Computed values

We ran GGA-PBEsol on Sc3Zn2Al in P-3m1 (remark: without LO-TO splitting) and found that its highest Γ-point phonon frequency is 323 cm-1.

We ran GGA-PBEsol on ordered In0.2Ga0.2Al0.6N in R3m (remark: without LO-TO splitting) and found that its highest Γ-point phonon frequency is 831 cm-1.